{"formula": "gaseous ZrCl4(OMe2)", "case": "name: tetrachloro(dimethyl ether)zirconium", "xc": "ωB97M-V without VV10//ωB97X-D3(BJ)", "net dipole moment [D]": 5.67}
{"formula": "O + Ru system (two neutral atoms in free space)", "case": "lowest electronic state found, positive if the Ru end is positive", "xc": "scalar-relativistic r²SCAN", "electric dipole moment μ(r = 1 Å) [D]": -3.99, "electric dipole moment μ(r = 1.1 Å) [D]": -3.07, "electric dipole moment μ(r = 1.2 Å) [D]": -2.05, "electric dipole moment μ(r = 1.3 Å) [D]": -0.31, "electric dipole moment μ(r = 1.4 Å) [D]": 0.62, "electric dipole moment μ(r = 1.5 Å) [D]": 1.75}
{"formula": "gaseous AlH2(iPr)", "xc": "PBE0-D3(BJ)", "magnitude of the dipole moment [D]": 0.72, "orbital energy of the HOMO [eV]": -7.17, "computed ΔE_HOMO-LUMO [eV]": 5.76, "zero point energy [kJ/mol]": 276.3, "entropy at 298 K and standard pressure [J/(mol K)]": 336, "harmonic vibrational frequency of the most intense IR band [cm⁻¹]": 1895}
{"formula": "gaseous GeF2", "case": "name: difluorogermylene", "xc": "ωB97M-V without VV10//ωB97X-D3(BJ)", "net dipole moment [D]": 2.74}
{"formula": "gaseous TaCl3(NH2)2", "xc": "PBE0-D3(BJ)", "magnitude of the dipole moment [D]": 2.58, "orbital energy of the HOMO [eV]": -8.11, "computed ΔE_HOMO-LUMO [eV]": 5.13, "zero point energy [kJ/mol]": 144.5, "entropy at 298 K and standard pressure [J/(mol K)]": 412, "harmonic vibrational frequency of the most intense IR band [cm⁻¹]": 514}
{"formula": "gaseous ZrCp2Cl2", "xc": "PBE0-D3(BJ)", "molecular dipole [D]": 4.56, "E(HOMO) [eV]": -6.99, "computed E_LUMO − E_HOMO [eV]": 5.19, "zero-point vibration energy [kJ/mol]": 452.9, "entropy S°(T) at T = 298 K [J/(mol K)]": 470}
{"formula": "K + Zn system (two neutral atoms in free space)", "case": "lowest electronic state found, positive if the Zn end is positive", "xc": "scalar-relativistic r²SCAN", "electric dipole moment μ(r = 3 Å) [D]": -0.77, "electric dipole moment μ(r = 3.25 Å) [D]": -1.18}
{"formula": "gaseous MoCl2Br2", "case": "name: dibromodichloromolybdenum", "xc": "ωB97M-V without VV10//ωB97X-D3(BJ)", "net dipole moment [D]": 0.10}
{"formula": "He + Al system (two neutral atoms in free space)", "case": "lowest electronic state found, positive if the Al end is positive", "xc": "scalar-relativistic r²SCAN", "electric dipole moment μ(r = 1.2 Å) [D]": -2.46, "electric dipole moment μ(r = 1.3 Å) [D]": -2.35, "electric dipole moment μ(r = 1.4 Å) [D]": -2.19, "electric dipole moment μ(r = 1.5 Å) [D]": -2.01, "electric dipole moment μ(r = 1.6 Å) [D]": -1.81, "electric dipole moment μ(r = 1.8 Å) [D]": -1.40}
{"formula": "gaseous H3PO4", "case": "name: phosphoric acid", "xc": "ωB97M-V without VV10//ωB97X-D3(BJ)", "net dipole moment [D]": 0.46, "mean static electronic polarisability [Å³]": 5.62}
{"formula": "gaseous InH3(NHMe2)", "case": "name: (dimethylamine)trihydridoindium", "xc": "ωB97M-V without VV10//ωB97X-D3(BJ)", "net dipole moment [D]": 4.67}
{"formula": "gaseous Ba(C13H25N2)2 (C13H25N2 has SMILES CC(=CC(C)=NC(C)(C)C)[N-]C(C)(C)C)", "case": "from the crystal with space group P21/c, 4 formula units per primitive cell", "xc": "rev-vdW-DF2", "permanent electric dipole moment (μ) [D]": 1.02, "average length of the Ba–N bonds [Å]": 2.654, "average length of the Ba–C bonds [Å]": 3.167}
{"formula": "gaseous Si(OEt)2", "case": "name: diethoxosilicon", "xc": "ωB97M-V without VV10//ωB97X-D3(BJ)", "net dipole moment [D]": 1.92}
{"formula": "P + Zn system (two neutral atoms in free space)", "case": "lowest electronic state found, positive if the Zn end is positive", "xc": "scalar-relativistic r²SCAN", "electric dipole moment μ(r = 0.2 Å) [D]": 0.23, "electric dipole moment μ(r = 0.25 Å) [D]": -0.01, "electric dipole moment μ(r = 0.3 Å) [D]": -3.30, "electric dipole moment μ(r = 0.35 Å) [D]": -2.21, "electric dipole moment μ(r = 0.4 Å) [D]": -2.18, "electric dipole moment μ(r = 0.45 Å) [D]": -0.71}
{"formula": "gaseous SiI3CH2CHCH2", "xc": "PBE0-D3(BJ)", "molecular dipole [D]": 1.49, "E(HOMO) [eV]": -7.47, "computed E_LUMO − E_HOMO [eV]": 5.58, "zero-point vibration energy [kJ/mol]": 194.5, "entropy S°(T) at T = 298 K [J/(mol K)]": 459}
{"formula": "gaseous GeI2", "case": "name: diiodogermylene", "xc": "ωB97M-V without VV10//ωB97X-D3(BJ)", "net dipole moment [D]": 1.63}
{"formula": "S + Y system (two neutral atoms in free space)", "case": "lowest electronic state found, positive if the Y end is positive", "xc": "scalar-relativistic r²SCAN", "electric dipole moment μ(r = 0.5 Å) [D]": 2.85, "electric dipole moment μ(r = 0.6 Å) [D]": 3.54, "electric dipole moment μ(r = 0.7 Å) [D]": 3.25, "electric dipole moment μ(r = 0.8 Å) [D]": 2.42, "electric dipole moment μ(r = 0.9 Å) [D]": 1.90, "electric dipole moment μ(r = 1 Å) [D]": 0.89}
{"formula": "gaseous Zn(acac)2(NHMe2)", "case": "acac: acetylacetonato", "xc": "PBE0-D3(BJ)", "magnitude of the dipole moment [D]": 2.21, "orbital energy of the HOMO [eV]": -6.18, "computed ΔE_HOMO-LUMO [eV]": 5.43, "zero point energy [kJ/mol]": 841.3, "entropy at 298 K and standard pressure [J/(mol K)]": 681, "harmonic vibrational frequency of the most intense IR band [cm⁻¹]": 1659}
{"formula": "gaseous Mg(iPr-amd)2", "case": "name: bis(N,N'-diisopropylacetamidinato)magnesium", "xc": "ωB97M-V without VV10//ωB97X-D3(BJ)", "net dipole moment [D]": 0.07}
{"formula": "Ni + Pt system (two neutral atoms in free space)", "case": "lowest electronic state found, positive if the Pt end is positive", "xc": "scalar-relativistic r²SCAN", "electric dipole moment μ(r = 1.4 Å) [D]": 0.15, "electric dipole moment μ(r = 1.5 Å) [D]": -0.40, "electric dipole moment μ(r = 1.6 Å) [D]": -0.82, "electric dipole moment μ(r = 1.8 Å) [D]": -1.70, "electric dipole moment μ(r = 2 Å) [D]": -2.05}
{"formula": "Li + F system (two neutral atoms in free space)", "case": "lowest electronic state found, positive if the F end is positive", "xc": "scalar-relativistic r²SCAN", "electric dipole moment μ(r = 1.2 Å) [D]": -4.67}
{"formula": "gaseous MoCl4(NCMe)2", "case": "name: bis(acetonitrile)tetrachloromolybdenum", "xc": "ωB97M-V without VV10//ωB97X-D3(BJ)", "net dipole moment [D]": 0.01}
{"formula": "gaseous AlMe2(OiPr)", "xc": "PBE0-D3(BJ)", "magnitude of the dipole moment [D]": 0.89, "orbital energy of the HOMO [eV]": -7.51, "computed ΔE_HOMO-LUMO [eV]": 7.06, "zero point energy [kJ/mol]": 444.2, "entropy at 298 K and standard pressure [J/(mol K)]": 440, "harmonic vibrational frequency of the most intense IR band [cm⁻¹]": 1202}
{"formula": "gaseous Nb(NH2NH)Cl4", "xc": "ωB97X-D3(BJ)", "net dipole moment [D]": 7.19}
{"formula": "gaseous AlI2", "xc": "PBE0-D3(BJ)", "magnitude of the dipole moment [D]": 1.07, "orbital energy of the HOMO [eV]": -6.32, "computed ΔE_HOMO-LUMO [eV]": 2.87, "zero point energy [kJ/mol]": 4.4, "entropy at 298 K and standard pressure [J/(mol K)]": 327, "harmonic vibrational frequency of the most intense IR band [cm⁻¹]": 393}
{"formula": "gaseous PH2(SiH3)", "xc": "PBE0-D3(BJ)", "magnitude of the dipole moment [D]": 0.64, "orbital energy of the HOMO [eV]": -7.65, "computed ΔE_HOMO-LUMO [eV]": 7.31, "zero point energy [kJ/mol]": 110.1, "entropy at 298 K and standard pressure [J/(mol K)]": 280, "harmonic vibrational frequency of the most intense IR band [cm⁻¹]": 896}
{"formula": "gaseous Sr(C5Me5)2(thf)2", "case": "from the crystal with space group C2/c, 4 formula units per primitive cell", "xc": "rev-vdW-DF2", "permanent electric dipole moment (μ) [D]": 7.96, "average length of the Sr–O bonds [Å]": 2.616, "average length of the Sr–C bonds [Å]": 2.831}
{"formula": "gaseous Ir(PH3)", "case": "name: (phosphine)iridium", "xc": "ωB97M-V without VV10//ωB97X-D3(BJ)", "net dipole moment [D]": 0.47}
{"formula": "Na + Ga system (two neutral atoms in free space)", "case": "lowest electronic state found, positive if the Ga end is positive", "xc": "scalar-relativistic r²SCAN", "electric dipole moment μ(r = 1.6 Å) [D]": -4.55, "electric dipole moment μ(r = 1.8 Å) [D]": -4.74, "electric dipole moment μ(r = 2 Å) [D]": -2.69, "electric dipole moment μ(r = 2.2 Å) [D]": -3.37, "electric dipole moment μ(r = 2.4 Å) [D]": -3.86, "electric dipole moment μ(r = 2.6 Å) [D]": -4.20}
{"formula": "gaseous WOF4(AsH3)", "xc": "PBE0-D3(BJ)", "magnitude of the dipole moment [D]": 3.41, "orbital energy of the HOMO [eV]": -8.97, "computed ΔE_HOMO-LUMO [eV]": 5.57, "zero point energy [kJ/mol]": 96.5, "entropy at 298 K and standard pressure [J/(mol K)]": 446, "harmonic vibrational frequency of the most intense IR band [cm⁻¹]": 680}
{"formula": "Ca + Mo system (two neutral atoms in free space)", "case": "lowest electronic state found, positive if the Mo end is positive", "xc": "scalar-relativistic r²SCAN", "electric dipole moment μ(r = 2 Å) [D]": -3.68, "electric dipole moment μ(r = 2.2 Å) [D]": -2.26, "electric dipole moment μ(r = 2.4 Å) [D]": -1.99, "electric dipole moment μ(r = 2.6 Å) [D]": -0.11, "electric dipole moment μ(r = 2.8 Å) [D]": -0.28}
{"formula": "gaseous Ge(hfac)2", "case": "hfac: hexafluoroacetylacetonato", "xc": "PBE0-D3(BJ)", "magnitude of the dipole moment [D]": 0.15, "orbital energy of the HOMO [eV]": -8.29, "computed ΔE_HOMO-LUMO [eV]": 5.08, "zero point energy [kJ/mol]": 352.6, "entropy at 298 K and standard pressure [J/(mol K)]": 730, "harmonic vibrational frequency of the most intense IR band [cm⁻¹]": 1279}